Calculated properties

As measured, SiO2 (amorphous) has an electronic permittivity of 2.25. With r²SCAN, we obtain for SiO2 (C2221) a position of the strongest Raman peak of 215 cm^-1, a percentage contribution of the strongest mode to the total integrated Raman intensity of 36, a Raman scattering efficiency of the most intense mode of 21 ×10⁻⁹ per cm per sr, a total Raman scattering efficiency S of 59 ×10⁻⁹ per cm per sr and an average electronic dielectric constant of 2.15.

Calculations on baddeleyite-type niobium oxynitride (P2₁/c, monoclinic) (300 K) with r²SCAN yield a 50% thermal conductivity accumulation frequency at 100 nm grain size of 137 cm^-1 and a 90% thermal conductivity accumulation frequency at 100 nm grain size of 332 cm^-1.

With r²SCAN, we obtain for orthorhombic MgPt₃O₆ (Cmmm, orthorhombic) (remark: without LO-TO splitting) a highest phonon wavenumber at q = 0 (without LO–TO splitting) of 739 cm^-1.

Calculations on monoclinic tetraarsenic tetrasulfide (As₄S₄) (C2/c, monoclinic) with r2SCAN+rVV10 yield a first moment of the normalized arsenic partial phonon density of states of 164 cm^-1 and a first moment of the normalized sulfur partial phonon density of states of 247 cm^-1.

With r2SCAN+rVV10, we obtain for monoclinic Al(OH)₂At·2H₂O (C2/c, monoclinic) a maximum phonon wavenumber of 3741 cm^-1, a highest long-wavelength LO phonon frequency ωLO of 3741 cm^-1, a phonon band center of 996 cm^-1, a Debye characteristic temperature from the first moment of the phonon spectrum of 1911 K, a largest gap in the phonon spectrum of 1732 cm^-1 and a zero-point energy (ZPE) of 185.3 meV/atom.

With HSE06 + spin-orbit coupling, we obtain for electron carriers in orthorhombic Sr₂CaO₃ (Fddd, orthorhombic) a S (900 K, doping 1e+18 cm⁻³) of -659 uV/K, a S (900 K, doping 1e+19 cm⁻³) of -461 uV/K, a S (900 K, doping 1e+20 cm⁻³) of -266 uV/K and a S (900 K, doping 1e+21 cm⁻³) of -96 uV/K.

With r2SCAN and HSE06, we obtain for tetragonal BaCu₄TiO(PO₄)₄ (P42₁2, tetragonal) a maximum squared thickness-shear coupling factor of 0.0 %, a largest effective transverse piezoelectric coefficient of a clamped film of 0.00 C/m2 and an energy-harvesting figure of merit FOM_max of 0 GPa.

Calculations on triclinic ordered Hf₀.₈₇₅Zr₀.₁₂₅O₂ (P1, triclinic) with r²SCAN yield a calculated Eg (nonpolar reference) of 4.04 eV.

Calculations on rhombohedral Ba₃Y(BO₃)₃ (R-3, rhombohedral) with r²SCAN yield a root mean square atomic displacement (Ba, ∥ c, 298 K) of 0.087 Å, a root mean square atomic displacement (Ba, ⊥ c, 298 K) of 0.090 Å, a root mean square atomic displacement (Y, ∥ c, 298 K) of 0.072 Å, a root mean square atomic displacement (Y, ⊥ c, 298 K) of 0.076 Å, a root mean square atomic displacement (B, ∥ c, 298 K) of 0.080 Å and a root mean square atomic displacement (B, ⊥ c, 298 K) of 0.084 Å.

Calculations on green phase BaHo₂CuO₅ with r²SCAN yield a root-mean-square displacement of copper atoms along a at 298 K of 0.067 Å, an RMS atomic displacement (Cu, b axis, 298 K) of 0.063 Å, a root mean square atomic displacement (Cu, ∥ c, 298 K) of 0.070 Å, a root-mean-square displacement of oxygen atoms along a at 298 K of 0.079 Å, an RMS atomic displacement (O, b axis, 298 K) of 0.079 Å and a root mean square atomic displacement (O, ∥ c, 298 K) of 0.083 Å.

Calculations on trigonal AlSiS₃ (P-31m, trigonal) with r2SCAN+rVV10 (remark: without LO-TO splitting) yield a highest phonon wavenumber at q = 0 (without LO–TO splitting) of 622 cm^-1.

With HSE06 + spin-orbit coupling, we obtain for tetragonal MgHfN₂ (I4₁/amd, tetragonal) an intrinsic thermopower at 900 K of -435 uV/K.

With r²SCAN, we obtain for monoclinic TbMoO₄F (P2₁/c, monoclinic) (300 K) a size of cubic forces relative to harmonic forces in per cent for classical thermal motion of 14, a Γ_4ph as a percentage of Γ_total for heat-carrying phonons of 18 and a coherence contribution to lattice thermal conductivity in percent of 14.

With r2SCAN+U+rVV10, we obtain for trigonal CsW₃Cl₉ (P-3, trigonal) (600 K) a phononic part of the thermal conductivity of 0.33 W m⁻¹ K⁻¹, a monoisotopic lattice thermal conductivity of 0.34 W m⁻¹ K⁻¹, a polycrystalline lattice thermal conductivity (100 nm grain size) of 0.32 W m⁻¹ K⁻¹, a lattice thermal diffusivity of 0.21 mm²/s, a CV of 1.63 MJ/(m³ K) and a heat-capacity-weighted phonon–phonon linewidth in per cent of frequency of 4.3.

Calculations on monoclinic Rb₂Hg₂PdCl₈ (C2/m, monoclinic) with r2SCAN+rVV10 yield a mean on-site interatomic force constant (IFC) for Rb of 30 N/m, a mean on-site interatomic force constant (IFC) for Hg of 131 N/m, a mean on-site interatomic force constant (IFC) for Pd of 231 N/m and a mean on-site interatomic force constant (IFC) for Cl of 77 N/m.

With r2SCAN+U, we obtain for orthorhombic magnesium manganite (MgMn₂O₄) (Imma, orthorhombic) (600 K) an upper cut-off frequency enclosing 50% of the integrated spectral thermal conductivity κ(ω) of 91 cm^-1 and an upper cut-off frequency enclosing 90% of the integrated spectral thermal conductivity κ(ω) of 269 cm^-1.